{"compound": "WCoP", "space_group": "P-62m", "method": "r2SCAN", "formation energy from the elements [eV atom⁻¹]": -0.36}
{"compound": "OsBe2", "space_group": "P63/mmc", "method": "PBE", "formation energy from the elements [eV atom⁻¹]": -0.26}
{"compound": "AgGaCl4", "space_group": "P-1", "method": "rev-vdW-DF2", "formation energy from the elements [eV atom⁻¹]": -1.01}
{"compound": "LiCrTcO4", "space_group": "Cmc21", "method": "r²SCAN+U", "formation energy from the elements [eV atom⁻¹]": -2.10}
{"compound": "CsTl2SbF6", "space_group": "R3", "method": "r²SCAN+rVV10", "formation energy from the elements [eV atom⁻¹]": -2.38}
{"compound": "SnGeI4F4", "space_group": "Cmmm", "method": "r²SCAN+rVV10", "formation energy from the elements [eV atom⁻¹]": -1.40}
{"compound": "CaBiI3", "space_group": "P21/m", "method": "r²SCAN+rVV10", "formation energy from the elements [eV atom⁻¹]": -1.22}
{"compound": "B14Mg5", "space_group": "P6/mmm", "method": "PBE", "formation energy from the elements [eV atom⁻¹]": -0.07}
{"compound": "ordered Na0.2Li0.8Cl", "space_group": "C2/m", "method": "r2SCAN", "formation energy from the elements [eV atom⁻¹]": -2.06}
{"compound": "Ta5CoGe2", "space_group": "I4/mcm", "method": "PBE", "formation energy from the elements [eV atom⁻¹]": -0.34}
{"compound": "Al15Cr3Ta2", "space_group": "Fmmm", "method": "PBE", "formation energy from the elements [eV atom⁻¹]": -0.19}
{"compound": "AsCd3I3", "space_group": "Amm2", "method": "r2SCAN", "formation energy from the elements [eV atom⁻¹]": -0.54}